Simulation summary

Formula & Method & Remark & log10(k_∞/cm³ molecule⁻¹ s⁻¹) at 100 °C & log10(k_∞/cm³ molecule⁻¹ s⁻¹) at 200 °C & log10(k_∞/cm³ molecule⁻¹ s⁻¹) at 300 °C & log10(k_∞/cm³ molecule⁻¹ s⁻¹) at 400 °C \\
\hline
metathesis reaction InHCl2 + SiH4 → InH2Cl + SiH3Cl in the gas phase & transition-state theory with Eckart tunneling on ωB97M-V//ωB97X-D3(BJ) & not checked against measurements & -24.5 & -22.1 & -20.5 & -19.3 \\
vapor-phase abstraction reaction of Ga(CH3)3 with bromine atoms producing Ga(CH2)(CH3)2 and HBr & transition-state theory with Eckart tunneling on r2SCAN-D4//ωB97X-D3(BJ) & the pair may be trapped as a complex & -13.6 & -12.9 & -12.5 & -12.1 \\